Relaxed structures from a DFT study of the reaction Si2H6* → 2 SiH3* on Si-terminated tetragonal WSi2(112) precovered with 8.0 Cl per nm²

They can include metastable forms and reference structures, such as a clean host or a free molecule. Learned potentials proposed many of the starting structures, and made any amorphous part.

A slab (Cl10Si60W24), relaxed in rev-vdW-DF2 with the first 48 atoms held:
94
Lattice="12.8777 0 0 -3.2607 9.6582 0 0 0 30" pbc="T T F"
Si 3.079 3.092 6
Si 9.518 3.092 6
Si -0.154 6.311 6
Si 6.285 6.311 6
Si 3.051 9.531 6
Si 9.49 9.531 6
Si 5.51 2.3 6.67
Si 11.949 2.3 6.67
Si 2.276 5.519 6.67
Si 8.715 5.519 6.67
Si -0.957 8.739 6.67
Si 5.482 8.739 6.67
W 1.479 1.485 7.321
W 7.918 1.485 7.321
W 4.685 4.705 7.321
W 11.124 4.705 7.321
W 1.451 7.924 7.321
W 7.89 7.924 7.321
Si 3.887 0.671 7.973
Si 10.326 0.671 7.973
Si 0.654 3.89 7.973
Si 7.093 3.89 7.973
Si 3.86 7.109 7.973
Si 10.299 7.109 7.973
Si 3.085 3.098 8.643
Si 9.524 3.098 8.643
Si -0.148 6.317 8.643
Si 6.29 6.317 8.643
Si 3.057 9.537 8.643
Si 9.496 9.537 8.643
W 5.493 2.283 9.294
W 11.932 2.283 9.294
W 2.26 5.503 9.294
W 8.699 5.503 9.294
W -0.973 8.722 9.294
W 5.465 8.722 9.294
Si 1.462 1.468 9.946
Si 7.901 1.468 9.946
Si 4.668 4.688 9.946
Si 11.107 4.688 9.946
Si 1.435 7.907 9.946
Si 7.874 7.907 9.946
Si 3.893 0.676 10.616
Si 10.332 0.676 10.616
Si 0.66 3.896 10.616
Si 7.099 3.896 10.616
Si 3.866 7.115 10.616
Si 10.304 7.115 10.616
W 3.067 3.082 11.217
W -0.152 6.309 11.245
W 9.501 9.531 11.248
W 9.514 3.103 11.271
W 6.271 6.314 11.254
W 3.045 9.515 11.26
Si 11.903 2.318 11.892
Si 2.329 5.46 11.883
Si 8.725 5.485 11.915
Si -0.946 8.709 11.912
Si 5.474 8.737 11.889
Si 5.47 2.335 12.026
Si 11.14 4.728 12.587
Si 7.875 1.488 12.683
Si 7.856 7.914 12.739
Si 1.405 8.016 12.677
Si 1.44 1.465 12.761
Si 4.645 4.656 12.846
W 10.361 0.708 13.141
W 0.645 3.898 13.146
W 3.881 0.721 13.213
W 7.172 3.948 13.207
W 10.334 7.136 13.161
W 3.905 7.154 13.21
Si 6.232 6.337 13.804
Si 9.434 9.455 13.84
Si 2.982 3.163 13.858
Si 3.05 9.588 13.851
Si 1.578 6.102 14.085
Si 9.244 2.766 14.235
Si -0.652 2.132 14.486
Si -0.752 5.878 14.505
Si 8.555 5.885 14.514
Si -1.028 8.92 14.523
Si 5.444 8.995 14.516
Si 4.584 1.555 15.47
Cl 6.159 3.213 15.459
Cl 3.104 6.451 15.627
Cl 9.31 2.811 16.332
Cl -0.358 1.927 16.534
Cl -0.883 5.441 16.536
Cl 8.346 6.123 16.571
Cl 5.539 8.735 16.573
Cl -1.21 8.848 16.59
Cl 3.278 2.582 16.783
Cl 5.527 0.292 16.861
